r2SCAN+rVV10 predicts that Cs2Cu2SnSe2S2 [C2/m] has a formation energy of -0.82 eV atom⁻¹.
DFT-r2SCAN predicts that CoNi4BiSb4 [Cmcm, No. 63] has a bulk modulus B0 of 113 GPa.
r2SCAN+rVV10 predicts that AcCu3(110) surface [Pnma, No. 62] has a workfunction of 2.87 eV.
DFT-HSE06 predicts that CuAlSeS [I2_12_12_1, No. 24] has a magnetization M of 0.00 μ_B/atom.
DFT-r2SCAN predicts that Rb4Ba4TiNb2WO15(O2) [P1, No. 1] has a bulk modulus B0 of 50 GPa.
DFT-r2SCAN predicts that SmScS3 [Pnma, No. 62] has a crystal density of 4.43 g cm⁻³ and an energy relative to the most stable decomposition products of -6 meV atom⁻¹.
DFT-r2SCAN predicts that HfSnS3 [Pnma] has a formation energy of -1.29 eV atom⁻¹.
revTPSS gives interstitial H in MoTc2Si [Fm-3m] (remark: in a cell of 16 atoms) an Eb of one added H atom of -1.15 eV and a volume occupied by a single inserted H atom of 3.0 Å3.